Calculated properties

Task: estimate the PBE result for Li2Pd3Pt9Cd2 (#42) (remark: doubtful: it includes the strain energy of another functional's geometry).
Answer: LiPt6Cd–LiPd6Cd mixing energy (P4/mmm endmembers as reference) -1.056 meV per atom